threefold-coordinated F adjacent to Sn and Sc in polar HfO2 at Δμ(O) = −2 eV | HSE06 | thermal depth of the first trapped electron 1.60 eV | first-electron relaxation energy 1.41 eV | vertical excitation energy of the first trapped electron to the conduction band edge 3.01 eV | binding energy E_bind 0.267 eV